K2BiTaO6 [Fm-3m, cubic] by r²SCAN+rVV10 -> calculated band gap Eg 1.2 eV
BaGa2SiTe6 [I222] by r²SCAN+rVV10 -> calculated band gap Eg 0.4 eV